Simulation summary

- Ga₅ZnSc [P4/mmm]: r2SCAN formation enthalpy -0.21 eV atom⁻¹
- Mn₂Ca₉N₈ [Cm]: r2SCAN formation enthalpy -0.95 eV atom⁻¹
- Cu₂RhMg [I4̄m2]: r2SCAN electronic density of states at the Fermi level N(EF) 0.41 per eV per atom
- Ca3IrN3 [Cmcm]: r2SCAN absorption cross section per unit volume of a small sphere in water from 400 to 700 nm 6.7 μm²/μm³, absorption cross section per unit volume of a small sphere in water from 700 to 1350 nm 5.8 μm²/μm³
- Ce₂CsBr₇ [Pnma]: r²SCAN+U shifted to the HSE06 gap threshold energy for direct absorption of 1 per micrometer 4.35 eV, calculated absorption onset energy minus bandgap 0.01 eV, threshold energy for direct absorption of 10 per micrometer 5.82 eV, optical absorption coefficient for vertical transitions at a wavelength of 589 nm 0.00 per μm, ideal PCE at 0.5 μm absorber thickness (direct transitions only) 0.0 %
- ScZrAs [P4/nmm]: r2SCAN average imaginary part of the interband relative permittivity (800–2500 nm) 25
- GaTa₅ [Cmmm]: r2SCAN volume per atom 17.5 A^3/atom
- VNbO₄ [C222₁]: r²SCAN+U mean net atomic charge of Nb from Bader analysis 2.90 e, mean net atomic charge of V from Bader analysis 1.97 e, mean net atomic charge of O from Bader analysis -1.22 e
- Ga₂CoMn [P4/mmm]: r2SCAN rigidity modulus 77.3 GPa, Young's modulus 193 GPa, Poisson's ratio 0.25, ρ 8.05 g cm⁻³, hydrostatic bulk modulus 128 GPa, universal anisotropy factor AU 0.30
- HfGe2 [Cmcm]: r2SCAN Hf 5d electron count per atom (filled states) 3.2, centroid of the occupied Hf 5d PDOS (EF = 0) -3.30 eV, Ge 4s electron count per atom (filled states) 1.3, centroid of the occupied Ge 4s PDOS (EF = 0) -9.30 eV, Ge 4p electron count per atom (filled states) 2.7, centroid of the occupied Ge 4p PDOS (EF = 0) -4.13 eV
- GdCuPb [P63mc]: r2SCAN nearest-neighbour bond length d(Cu–Pb) 2.75 Å, nearest-neighbour bond length d(Gd–Cu) 2.96 Å
- Y4NiRu2 [R-3m]: r2SCAN absorption cross section per unit volume of a small sphere in water from 400 to 700 nm 18 μm²/μm³, absorption cross section per unit volume of a small sphere in water from 700 to 1350 nm 5.2 μm²/μm³
- BiSnPd₅ [P4/mmm]: r2SCAN ⟨V_Bader⟩(Pd) 18.0 Å^3, ⟨V_Bader⟩(Sn) 16.9 Å^3, ⟨V_Bader⟩(Bi) 19.1 Å^3
- Cu₂Pd₂P [Ccc2]: r2SCAN ⟨V_Bader⟩(Pd) 16.0 Å^3, ⟨V_Bader⟩(Cu) 11.5 Å^3, ⟨V_Bader⟩(P) 13.0 Å^3
- Ru₂Gd₅ [C2/c]: r2SCAN plasma energy 1.95 eV, rms Fermi velocity ⟨v_F²⟩^(1/2) 2.26 ×10⁵ m/s, ρ0λ product 31.8 ×10⁻¹⁶ Ω m², minimum unscreened plasma frequency 1.68 eV, ħω_p (max) 2.07 eV, best-axis ρλ 28.7 ×10⁻¹⁶ Ω m²
- YPtAu2 [I-4m2]: r2SCAN volume per atom 18.7 A^3/atom
- GaInSr [C2/m]: r2SCAN ⟨V_Bader⟩(Sr) 20.9 Å^3, ⟨V_Bader⟩(In) 31.4 Å^3, ⟨V_Bader⟩(Ga) 27.6 Å^3
- NiCe₂N₂ [I4/mmm]: HSE06 calculated E_gap 0.00 eV
- VAg₂BaSe₃S [P1]: r²SCAN+rVV10 elastic modulus c11 59.8 GPa, elastic modulus c12 35.5 GPa, elastic modulus c13 29.2 GPa, elastic modulus c22 53.7 GPa, elastic modulus c23 32.1 GPa, elastic modulus c33 74.8 GPa
- BaSr2Ge3O9 [P-1]: r2SCAN slope of Eg versus pressure 41.3 meV/GPa, calculated hydrostatic deformation potential of the gap (dE_g/dlnV) -2.82 eV, calculated change in the smallest direct energy gap per unit volumetric strain -2.82 eV, hydrostatic bulk modulus 68.3 GPa
- Sc3TiPt4 [I4/mmm]: r2SCAN unscreened plasma energy of the conduction electrons 5.44 eV, lowest of the three principal unscreened plasma energies 5.04 eV, energy of the lowest-lying plasmon 12.27 eV, −ε1/ε2 at 633 nm 1.1, fraction of incident sunlight absorbed by an opaque specimen 36 %, visible light transmittance of a 10 nm film 57 %
- NaAcI4 [C2/m]: HSE06 calculated minimum vertical gap between the valence and conduction bands 3.66 eV, bandgap calculated with spin–orbit coupling (SOC) 3.22 eV, calculated smallest same-k valence-to-conduction gap with SOC 3.44 eV
- Al₃ZnZr₂ [P6₃/mmc]: r2SCAN volume per atom 17.3 A^3/atom
- Cr₂BaNaF₉ [P2₁/c]: HSE06 largest sphere-integrated Cr moment magnitude 2.39 μB